First-principles data

When Zn3Se2Te in C222 is calculated with PET-OMAD-S+D3(BJ) (machine-learned potential) (remark: without LO-TO splitting), the ω_max(Γ) is 227 cm⁻¹.
When SnPbW2S8 in P1 is calculated with r2SCAN+rVV10, the formation energy per atom is -0.41 eV/atom.